Simulation summary

tetragonal TlGdCu₂F₈ [I422, tetragonal] was studied in r2SCAN+U, where its electrons per atom (filled shells, Tl 6s) equals 1.9, its band centre from the valence band top (filled shells, Tl 6s) equals -1.43 eV, its electrons per atom (filled shells, Tl 6p) equals 0.4, its band centre from the valence band top (filled shells, Tl 6p) equals -3.48 eV, its electrons per atom (filled shells, Gd 5d) equals 0.9 and its band centre from the valence band top (filled shells, Gd 5d) equals -4.05 eV.